rhombohedral SrLaAsSe (R3m), hydrogen interstitial by r2SCAN+rVV10 with HSE06 band edges → charge-state transition level (1-/1+) referenced to the VBM 1.12 eV, charge-state transition level (1-/1+) under the CBM 0.25 eV
Sr3CoIrO6 (R-3c), (01-12) surface, ending in half a plane of SrCo over O, from the bulk band edges by HSE06 → electron affinity 1.38 eV
tetragonal intermetallic Ca4AuSn3 (P4/mmm), (100) surface, terminated by half a layer of Ca over AuSn3 by r²SCAN → direction-averaged surface stress (tensile positive) -0.1 N/m
monoclinic BiInS2 (bismuth indium sulfide) (C2/m), (001) surface, terminated by half a layer of In over S by r2SCAN+rVV10 → direction-averaged surface stress (tensile positive) -0.7 N/m